Computed values

* (111) facet of In₂O₃ in the bixbyite structure, hydroxylated to 3.4 bridging OH per nm², O atom (in C9H21O3Ti; bonded to C and Ti, and to In of the surface; one of 2 alike) of the adsorbed product of the step O-H* + Ti(OiPr)4 → O-Ti(OiPr)3* + iPrOH, θ = 0.56 nm⁻²: r2SCAN+rVV10 (remark: the product may have lower forms) bond distance R(O–C) 1.45 Å, bond distance R(O–Ti) 1.88 Å, bond length between adsorbate O and surface In 2.30 Å, z coordinate relative to the highest non-hydrogen atom of the slab without adsorbate 0.8 Å
* Si(100)-(2×1) with one OH and one H coadsorbed on each dimer in a non-alternating arrangement along the row, O atom (in a molecule with no bond to the surface; bonded to C and Si; accepting 2 H bonds from O) of intact adsorbed SiMe3(OEt), θ = 0.85 nm⁻²: r2SCAN+rVV10 (remark: the surface is metastable, as it has a lower form) bond distance R(O–C) 1.44 Å, bond distance R(O–Si) 1.69 Å, closest H···acceptor contact distance in hydrogen bonds received from O–H groups 1.76 Å, z coordinate relative to the highest non-hydrogen atom of the slab without adsorbate 1.8 Å